Computed values

r²SCAN gives the (110) surface of MgZrZn2 (P4/mmm) (d_slab = 10.9 Å) a density of states within about 0.2 eV of the Fermi level of 0.660 states/eV per atom.